Computed values

crystal	symmetry	case	theory	lattice thermal conductivity within one 100 nm grain (a) [W/(m K)]	lattice thermal conductivity within one 100 nm grain (b) [W/(m K)]	lattice thermal conductivity within one 100 nm grain (c) [W/(m K)]
CuYBaS3	Cmcm, #63	calculated at 300 K	r²SCAN	2.8	1.1	1.8
CoFeO5P	Pnma, #62	calculated at 300 K	r²SCAN+U	2.2	3.7	2.3
VMgBiO5	P2_1/c, #14	calculated at 300 K	r²SCAN	2.0	1.9	2.2
AlYSe3	Pm, #6	calculated at 300 K	r²SCAN+rVV10	0.54	2.8	0.68
Sr5As4	Cmce, #64	calculated at 600 K	r²SCAN+rVV10	0.80	0.83	0.90
SrRh2Se4O12	P2/m, #10	calculated at 600 K	r²SCAN	1.8	2.8	1.7
SnSr4Te5	I4, #79	calculated at 300 K	r²SCAN+rVV10	2.1	2.1	2.7
AgIn5Se8	P-42m	at 600 K	r²SCAN+rVV10	0.89	0.89	0.33
SnEuSbO6	P312, #149	calculated at 300 K	r²SCAN	6.5	6.5	5.2
ZnLi2SiO4	P2_1/c, #14	calculated at 600 K	r²SCAN	3.5	3.0	3.4
ordered ZnSe0.5S0.5	R3m, #160	calculated at 300 K	r²SCAN	7.3	7.3	6.2
NbNaKOF5	Pna2_1, #33	calculated at 300 K	r²SCAN	0.83	0.77	0.82
InZnF6	R-3, #148	calculated at 300 K	r²SCAN	2.9	2.9	4.2
Cu2BaO4	I4_1/a, #88	calculated at 300 K	r²SCAN	5.0	5.0	4.6
Sr2BN2Cl	Pnma, #62	calculated at 600 K	r²SCAN	0.89	1.5	0.81
PtFeSr2O6	P2_1/c, #14	calculated at 600 K	r²SCAN+U	1.4	1.5	1.3
BaV2SiO8	P-3	at 600 K	r²SCAN	2.1	2.1	1.0
MgS	P6_3mc, #186	calculated at 300 K	r²SCAN	18	18	11
BaSiS3	C2/c, #15	calculated at 600 K	r²SCAN+rVV10	0.46	0.46	0.67
AlCa3Sb3	Pnma, #62	calculated at 300 K	r²SCAN+rVV10	1.3	2.0	0.86
brannerite-type V2MgO6	C2/m, #12	calculated at 300 K	r²SCAN+rVV10	5.6	10	3.6
Y3NdS6	P2_1/m, #11	calculated at 600 K	r²SCAN	1.1	2.0	1.3
catamarcaite Cu6GeWS8	-	calculated at 300 K	r²SCAN	2.5	2.5	2.1
YMnTeO6	C2/c	at 600 K	r²SCAN+U	3.5	3.6	2.8
wurtzite-stannite HgCu2SiSe4	-	calculated at 300 K	r²SCAN	0.85	0.57	0.65
ZnGeSe2	P3m1	at 300 K	r²SCAN+rVV10	2.9	2.9	1.5
IrMnBaO6	P312, #149	calculated at 300 K	r²SCAN+U	4.9	4.9	2.5
ZnCu2O4	I4_1/a, #88	calculated at 300 K	r²SCAN	5.1	5.1	6.6
AlCuF6	R-3, #148	calculated at 300 K	r²SCAN	9.7	9.7	13
In3AsSe3	Cm, #8	calculated at 600 K	r²SCAN+rVV10	0.68	1.2	0.62
MoCrO3	R-3, #148	calculated at 600 K	r²SCAN+U	8.0	8.0	9.6
ordered MgSe0.75S0.25	R3m, #160	calculated at 300 K	r²SCAN+rVV10	10	10	5.7